According to DFT-r2SCAN, cubic Fe3Pt (space group Fm-3m, #225) has a DOS at EF with SOC of 0.52 per eV per atom and a binding energy per atom relative to free atoms (SOC included) of 4.92 eV/atom. According to DFT-r2SCAN, orthorhombic K2Sb(SO4)F3 (space group P212121, #19) has a convex hull distance ΔE_hull of 0.0 meV atom⁻¹, a cohesion energy of 4.16 eV/atom, a density of 3.26 g/cc and a ΔEf with SOC of -2.228 eV/atom. According to r2SCAN+rVV10 shifted to the HSE06 gap, RbAgCdBr4 (space group P21/m) has a refractive index along the b axis at 589 nm of 1.89, a n(589 nm) at 3° from c of 1.90 and an index of refraction at 589 nm approximately perpendicular to the bc-plane of 1.94. At the r2SCAN+rVV10 level, orthorhombic RbSO2Br (space group Pmmn, #59) shows a conduction-band effective mass along a of 0.30 m0 and an electron effective mass along b of 7.8 m0. According to r2SCAN shifted to the HSE06 gap, Fr3RbF4 (space group Cmmm) has a photon energy hν at the 1 per micron onset of direct absorption of 6.82 eV, a computed optical absorption onset relative to Eg of 0.54 eV, a photon energy hν at the 10 per micron onset of direct absorption of 7.88 eV, a direct absorption coefficient at 589 nm of 0.00 per μm and an ideal solar conversion efficiency of a 0.5 micron thick PV cell without phonon-assisted absorption of 0.0 %. At the r2SCAN+rVV10 level, orthorhombic CsYCoSe3 (space group Cmcm, #63) shows an average net Bader charge per Cs atom of 0.81 e, an average net Bader charge per Y atom of 1.95 e, an average net Bader charge per Co atom of 0.71 e and an average net Bader charge per Se atom of -1.15 e. According to DFT-r2SCAN, monoclinic Co2Ni2Ir5 (space group C2/m, #12) has a net magnetic moment μ of 0.77 μB per atom. At the r2SCAN shifted to the HSE06 gap level, monoclinic Cs2RbHg3F12 (space group C2, #5) shows a refractive index along the b axis at 589 nm of 0.84, a n(589 nm) at 58° from c of 1.09 and a 589 nm refractive index along an indicatrix axis inclined at 27° to a of 1.87. According to DFT-r2SCAN, ZrFe4Si2 (space group Pnnm) has a Zr 4d orbital occupancy per atom of 3.2, an occupied Zr 4d band center relative to the Fermi level of -2.56 eV, a Fe 3d orbital occupancy per atom of 6.8, an occupied Fe 3d band center relative to the Fermi level of -2.60 eV, a Si 3p orbital occupancy per atom of 3.2 and an occupied Si 3p band center relative to the Fermi level of -3.92 eV. According to GW (G0W0@r2SCAN), BaLaAlS4 (space group P21/m) has a computed bandgap energy of 3.24 eV. According to DFT-r2SCAN, monoclinic La4MgAl (space group C2/m, #12) has a Bader volume averaged over La sites of 32.9 Å^3, a Bader volume averaged over Mg sites of 28.6 Å^3 and a Bader volume averaged over Al sites of 34.9 Å^3. At the DFT-r2SCAN level, monoclinic EuCO2Cl (space group C2/m, #12) shows a modulus of the chlorine nuclear quadrupole coupling e²Qq/h of 4.09 MHz and a highest zero-field quadrupole resonance frequency of the Cl nuclei of 2.05 MHz. At the DFT-r2SCAN level, NaZn(BH4)3 (space group P21/c) shows an atomic volume of 9.5 Å3/atom. At the r2SCAN+U level, RbSrPu2I8 (space group P2/m) shows a net magnetization of 0.22 T and a spin polarization at the Fermi level of 100 %. According to DFT-r2SCAN, RbGaMo2O8 (space group P-3m1) has a heat of formation of -2.17 eV/atom. At the DFT-r2SCAN level, orthorhombic MgRh2Al3 (space group Cmcm, #63) shows an interband ε2 at 0.5 eV of 26, an interband ε2 at 0.75 eV of 11, an interband ε2 at 1 eV of 6.8, an interband ε2 at 1.25 eV of 5.4, an interband ε2 at 1.5 eV of 5.8 and an interband ε2 at 2 eV of 6.0.